| formula | symmetry | system | functional | magnetic moment of Sc far from the fault [μ_B] |
|---|---|---|---|---|
| scandium trialuminide (Al3Sc) | Pm-3m | Sc on Al's site at the coherent twin boundary on (111), mirror-type twin boundary | r²SCAN (VASP) | 0.13 |